Simulation summary

DFT-PBEsol predicts that a (100) slab of Au1 Br3 K1 [C2/m] (10.8 Å slab) has an ionisation energy of 5.37 eV. SevenNet-l3i5 (machine-learned potential) gives Cu2 Rh1 Sc3 [P-3m1] a c44 of 32.09 GPa, a Poisson's ratio (Voigt–Reuss–Hill average) of 0.366, a longitudinal wave velocity of the polycrystalline aggregate of 5.044 km/s, a polycrystalline transverse sound velocity of 2.319 km/s and a Debye temperature ΘD from the average sound velocity of 301.5 K. DFT (r2SCAN) predicts that a substitutional Ag impurity at the Zn site (Ag_Zn) in lithium niobate-type ZnGeO3 (substitution level 1/14) has a length of lattice vector a of 5.033 Å, a lattice constant c of 13.07 Å, an average of the 3 shortest interatomic distances from the doping site of 2.140 Å and a relative change in volume per atom of 0.802 %. hybrid DFT (HSE06) predicts that a (010) slab of La3 O6 Sc1 [Amm2] (4.7 Å slab) has a conduction band minimum below the vacuum level of 2.36 eV. SG4 predicts that Ga2 S2 Te1 [I41md] has a Voigt–Reuss–Hill shear modulus of 19.77 GPa, a Young's modulus (Voigt–Reuss–Hill average) of 47.49 GPa, a c11 of 56.99 GPa, a c12 of 12.37 GPa, a c13 of 12.13 GPa and a c33 of 51.25 GPa. OFR2 gives B substituting for Si (site 2 of 2) in ZrNb2Si2C5 [P3m1] (1 in 8) an electronic density of states near the Fermi level (within about 0.4 eV) of 0.262 states/eV per atom. PBEsol+SOC gives Co3 Cr2 Ir3 [Fmmm] (remark: doubtful) a magnetization M of 0.01 μB/atom. DFT-PBEsol gives Cl1 F2 Ge1 Rb1 [P21/m] a Voigt–Reuss–Hill shear modulus of 4.63 GPa, a Young's modulus (Voigt–Reuss–Hill average) of 12.16 GPa, a Poisson's ratio (Voigt–Reuss–Hill average) of 0.312, a longitudinal wave velocity of the polycrystalline aggregate of 2.261 km/s and a polycrystalline transverse sound velocity of 1.181 km/s. HSEsol gives Au2 La3 Rh7 [C2/m] an electronic density of states near the Fermi level (within about 0.4 eV) of 0.494 states/eV per atom. HISS predicts that a (100) slab of Mo1 N1 Nb1 [P4/nmm] (6.1 Å slab) (remark: doubtful: it includes the strain energy of another functional's geometry) has a surface energy σ of 3.51 J/m^2. HISS predicts that a (111) slab of In3 Sn1 [Pm-3m] (8.1 Å slab) (remark: doubtful) has an electronic density of states near the Fermi level (within about 0.2 eV) of 0.321 states/eV per atom. vdW-DF-cx gives Al2 Cu1 Ni3 [P4/mmm] (remark: doubtful: it includes the strain energy of another functional's geometry) a formation energy from the elements of -0.46 eV atom⁻¹.